Computed values

Formula & Symmetry & System & Functional & ΔE_sub [eV] \\
\hline
Sn5Ge8C & Cm & In-on-Sn substitution (site 5 of 5), 1 out of 15 & PET-OMAD-S (machine-learned potential) & 0.4 \\